[r2SCAN+rVV10] pyrrole adsorbed on amorphous SiO2 with 4.1 Si-CH3 per nm², coverage 0.69 per nm², intact (remark: one small patch, and a learned potential made the glass): minimum nonbonded C(ads)···H(surf) distance = 2.69 Å
[ωB97X-D3(BJ)] gaseous Al(NEtMe2), name: (ethyldimethylamine)aluminium: r(Al-N) = 2.233 Å
[r2SCAN ΔSCF on r2SCAN+rVV10 geometries] Ir(111), with a quarter layer of O in fcc hollows (2×2), O atom (bonded to H and O; donating an H bond to O) of intact adsorbed H2O2, coverage 0.98 per nm² (remark: at best metastable, as a reacted form is lower): Fermi-referenced O 1s XPS binding energy calibrated to a single measured peak = 531.67 eV
[r2SCAN+rVV10] W(110) (clean surface), F atom (in C4F3; bonded to C; one of 3 alike) of reacted hexafluorobutadiene (split into 3 × F (on W) and C4F3 (on W)), coverage 0.88 per nm² (remark: other products may be lower): bond length d(F-C) = 1.37 Å, Δz above the uppermost heavy atom of the adsorbate-free surface = 2.7 Å
[optB88-vdW//rev-vdW-DF2] surface step CH3C(O)CC(CH3)O(ads) → CH3C(C)O(ads) + CH3CO(ads) on CsCl-structured RuSi(110) with mixed Ru/Si termination (remark: not checked against measurements): reaction energy with each species adsorbed separately = 0.61 eV
[RPA@PBEsol//r2SCAN+rVV10] CO on a Si(100)-(2×1) slab whose dimers each hold one OH and one H, with all OH on the same side of the row, coverage 0.85 per nm², intact (remark: not checked against measurements; at best metastable, as a reacted form is lower in r2SCAN+rVV10): binding energy to the surface (negative if bound) = -0.13 eV
[rev-vdW-DF2//r2SCAN+rVV10] acetylacetone (enol) adsorbed on fluorinated α-Al2O3(0001), with 15.3 bridging F per nm², coverage 0.73 per nm², intact (remark: not checked against measurements): binding energy to the surface (negative if bound) = -0.39 eV
[optB88-vdW//r2SCAN+rVV10] Cu2O(100) slab with 5.6 bridge-bonded OH per nm² (native Cu oxide model), reaction O-H* + MoF6 → O-MoF5* + HF, 1.43 nm² cell (remark: r2SCAN+rVV10 missed its lab check on barriers; a spin crossing wasn't calculated): TS energy relative to separated reactants = -0.68 eV
[LAK on r2SCAN geometries] amorphous In-Ga-Zn oxide (In:Ga:Zn = 2:1:3), O atom (bonded to 1 In and 3 Zn; 2.52 Å from the defect) at interstitial H (charge -1; as H on metal; nearest metals Zn at 1.6 Å, Zn at 1.7 Å, In at 2.9 Å, In at 3.1 Å and Zn at 3.3 Å) (remark: such values missed their lab check; a learned potential made the glass; usually not the lowest form at this charge): ¹⁷O quadrupole coupling constant (C_Q) = -2.91 MHz
[r2SCAN molecular dynamics] bare (111) face of Cu, one impact of a neutral 50 eV Ar atom, incident along the normal, aimed at a point 0.1 Å from the highest Cu atom, on a line that passes 0.10 Å from Cu at the top and 1.36 Å from Cu 2.1 Å below the top, slab at 0 K, depths below the host's highest atom, negative above it (remark: one trajectory, not a mean): instantaneous slab kinetic energy (t = 0.8 fs) = 0.00 eV, instantaneous slab kinetic energy (t = 5 fs) = 0.00 eV, instantaneous slab kinetic energy (t = 9.2 fs) = 0.00 eV, instantaneous slab kinetic energy (t = 13.4 fs) = 0.00 eV, instantaneous slab kinetic energy (t = 17.8 fs) = 0.73 eV, instantaneous slab kinetic energy (t = 20.9 fs) = 13.77 eV
[r2SCAN+rVV10] SiMeCl3 adsorbed on bare NiSi(010), in the setting Pnma, whose b is the shortest axis, coverage 0.89 per nm², reacted: split into SiCH3Cl2 (on Ni and Si) and Cl (on Si), 1 Si-Cl bond opened (remark: not checked against measurements; the thin slab distorts; the surface is metastable, as it has a lower form; other products may be lower): reactive chemisorption energy, gas-phase reference (negative = exothermic) = -2.09 eV
[r2SCAN+rVV10] m-ZrO2(-111), clean before modification, with 1.5 O nm⁻² converted to 2 Br each, 1.33 nm² cell (remark: from a provisional projection): mean ICOHP per Br-Zr bond, added Br with 2 Zr neighbors = -2.50 eV, ICOBI-derived mean bond order of Br–Zr bonds formed by added Br having 2 Zr in the first coordination shell = 0.45
[DLPNO-CCSD(T)/CBS//B3LYP-D4 plus ωB97M-V/SMD solvation] the aqueous cleavage of the Si-F bond of Si(SiH3)3-F (a cluster model of silicon after a halogen's etch) by water, 3 further explicit waters, in pure water, associative path (remark: this method missed its lab check): free energy of the pre-reaction complex with respect to the isolated reactants at 25 °C = 23.4 kJ mol⁻¹, relative Gibbs energy of the intermediate adduct (25 °C, separated reactants taken as zero) = 93.4 kJ mol⁻¹, Gibbs free energy of TS2 (Si–F bond cleavage with 2 H transfers) relative to the separated reactants at 25 °C = 96.7 kJ mol⁻¹, Gibbs energy ΔG of the post-reactive complex relative to the reactants at infinite separation (25 °C) = 33.4 kJ mol⁻¹
[RPBE on r2SCAN geometries] Al on W's site in amorphous WSi2, mean over sites (remark: not checked against measurements; a learned potential made the glass; some hops differ from the host atom's; sites were chosen for an easy hop of the host's atom): energy gained on bringing a W vacancy from far away to a neighbouring site = 0.05 eV, activation energy offset from tungsten self-diffusion by vacancy hopping (migration energy difference minus vacancy binding energy) = -1.32 eV
[RPBE//rev-vdW-DF2] reaction Ru(CH3C(O)CC(CH3)O)(acac)(CO)2* → Ru(acac)(CO)2* + CH3C(O)CC(CH3)O* on Al-terminated RuAl(100), acac: acetylacetonate (remark: a bond is so stretched that an adsorbate may be little more than its pieces; the barrier may be too low, as DFT didn't follow the whole path): intrinsic activation energy of the surface step, from the adsorbed reactant = 0.51 eV
[ωB97M-V//ωB97X-D3(BJ)] the gas-phase dissociative ionization e⁻ + AlH(iBu) → Al(iBu)⁺ + H + 2 e⁻ (remark: not checked against measurements): 0 K thermochemical limit for the reaction = 9.06 eV
[r2SCAN meta-GGA] amorphous InGaZnO4 of low density (4.75 g/cm³), O atom (of a hydroxyl; neighbours Zn at 1.95 Å (which has 3 O), In at 2.13 Å (4 O); H at 0.974 Å; 0.97 Å from the defect) at an O vacancy holding two H (charge +2; as one H on metal and a hydroxyl; the missing O was bonded to 2 In and 1 Ga; nearest metals Ga at 1.7 Å, In at 2.0 Å, In at 2.3 Å, In at 3.6 Å and Zn at 4.6 Å) (remark: not checked against measurements; a learned potential made the glass; without the cell's charged background, about 0.2 eV higher per unit of positive charge; with the core hole its sign may differ): ΔEB(O 1s, initial state) with respect to the pristine-film O average = 1.04 eV, initial-state O 1s core-level binding energy shift relative to the same atom in the defect-free structure = 1.31 eV
[r2SCAN meta-GGA] a-InGaZnO (In:Ga:Zn = 5:1:3), O atom (bonded to 3 In; 3.67 Å from the defect) at an O vacancy holding one H (charge +1; as H on metal; the missing O was bonded to 3 In and 1 Zn; nearest metals In at 2.0 Å, In at 2.2 Å, Zn at 2.2 Å, In at 2.7 Å and In at 3.5 Å) (remark: not checked against measurements; a learned potential made the glass; without the cell's charged background, about 0.2 eV higher per unit of positive charge; with the core hole its sign may differ): ΔEB(O 1s, initial state) with respect to the pristine-film O average = -0.07 eV, initial-state O 1s core-level binding energy shift relative to the same atom in the defect-free structure = -0.02 eV
[optB88-vdW//rev-vdW-DF2] conversion of adsorbed CH3C(CH2)C(C)CH2 and adsorbed oxygen into adsorbed CH2C(C)C(CH2)CH2 and adsorbed OH on Ru(10-15) (remark: the same calculation in rev-vdW-DF2 missed its lab check; the barrier may be too low, as DFT didn't follow the whole path): activation energy relative to the separately adsorbed reactants = 1.70 eV
[r2SCAN+rVV10//rev-vdW-DF2] Al(CH3)2Cl* + TaCl5* -> Al(CH3)2Cl2* + TaCl4* on Al-terminated Al3Ta (110) (remark: this method puts whole depositions too far uphill; the program warned about an electronic state): reaction energy with each species adsorbed separately = -0.54 eV
[r2SCAN on HSE06 geometries] beta-Ga2O3 (C2/m), Si on Ga's site next to a vacancy of Ga, charge -1, spin 1/2, on the Ga site with 4 O at a mean 1.84 Å and the Ga site with 4 O at a mean 1.84 Å, about Cs symmetry, nucleus: O with 4 Ga at 1.87 to 2.12 Å, 2.56 Å from the atom with the most spin, mean of 2 alike (remark: this charge is never the stable one): ¹⁷O CQ = -2.25 MHz, ∫(ρ↑ − ρ↓) dV over the atom's Voronoi cell = 0.045 electrons
[HSE06 hybrid DFT] silicon vacancy near the interface between SiO2 and Si0.75Ge0.25(001) strained to the Si lattice, 8.9 Å into the Si0.75Ge0.25 from interface 2, at a site bonded to 1 Ge + 3 Si (remark: one site in one model; a nearby site is lower; a lower state of another sort isn't counted; not converged with the cell's size; this method missed its lab check): defect level (-1/-2) above EV of a-SiO2 = 5.01 eV, Ec − E(-1/-2), amorphous SiO2 = 2.46 eV
[r2SCAN+rVV10] GaN(0001) with 5.7 × 10¹⁴ HCl/cm² adsorbed on an initial termination of 75% Ga–OH and 25% Ga–H2O, 1.05 nm² cell (remark: a rebuilt layer, which a real surface needn't reach; from a provisional projection; the polar slab has an unscreened field; the starting surface has a lower form): ⟨ICOHP⟩ of intact N–Ga back bonds before modification (lifted surface N bearing 1 added H) = -5.64 eV, mean ICOHP of unbroken N–Ga backbonds after surface modification (lifted surface N bound to 1 added H) = -4.25 eV
[binary-encounter-Bethe (BEB) theory on Hartree-Fock orbitals with an ωB97M-V threshold] gaseous Fe(OAc)2, name: bis(acetato)iron (remark: not checked against measurements; Hartree-Fock's electronic state may differ from DFT's): electron-impact ionisation rate coefficient for Maxwellian electrons at kT = 2 eV = 1.3e-16 m³/s, electron-impact ionisation rate coefficient for Maxwellian electrons at kT = 3 eV = 1.4e-15 m³/s, electron-impact ionisation rate coefficient for Maxwellian electrons at kT = 5 eV = 1.2e-14 m³/s, electron-impact ionisation rate coefficient for Maxwellian electrons at kT = 10 eV = 8.1e-14 m³/s